Q: What does ωB97X-D3(BJ) give for the reactant complex of the gas-phase protolysis Ru(CH3)Cp(CO)2 + HCOOH → Ru(HCOO)(CH3)(CO)2 + CpH (spin-zero state)?
A: The Ru–C distance (bond broken in the reaction) is 2.24 angstrom, the Mayer bond order for the ruthenium–carbon bond that undergoes cleavage in the reaction is 1.95, the H–O distance (bond broken in the reaction) is 0.98 angstrom, the Mayer bond order for the hydrogen–oxygen bond that undergoes cleavage in the reaction is 0.90, the distance between the Ru and O atoms that become bonded in the reaction is 3.59 angstrom and the MBO of the Ru–O bond that forms in the reaction is 0.00.